HSE06 run on cubic dysprosia, palladium substituting for dysprosium, 8a site, CN = 6 (O), d_avg = 2.28 Å finished: emission width at 300 K (electron capture at charge 0) = 0.77 eV
DD-RSH-CAM run on rutile MgF2 in P42/mnm, Rh on Mg's site finished: emission width at 300 K (hole capture at charge 0) = 1.01 eV
HSE06 run on orthorhombic YF3, Ca_Y center (remark: a lower state may be missing; not checked against measurements) finished: emission width at 300 K (electron capture at charge 0) = 1.09 eV
HSE06 run on ZnMgSe2 in No. 115, Pb_Mg center, ordered alloy finished: emission width at 300 K (electron capture at charge +1) = 0.33 eV
HSE06 run on InAl3P4 in P-43m, Na on In's site, an ordered alloy finished: emission width at 300 K (electron capture at charge -1) = 0.32 eV
HSE06 run on 1T-HfS2 in No. 164, Ni_Hf center (remark: a charge may not be stable; this method missed its lab check on levels) finished: emission width at 300 K (electron capture at charge -1) = 0.43 eV
DD-RSH-CAM run on rhombohedral AlLaO3, Ru_Al center finished: emission width at 300 K (electron capture at charge +1) = 0.72 eV
DD-RSH-CAM run on rhombohedral BaTiO3 in R3m, interstitial Ni (remark: a lower state may be missing; this method missed its lab check on levels) finished: emission width at 300 K (hole capture at charge +1) = 0.83 eV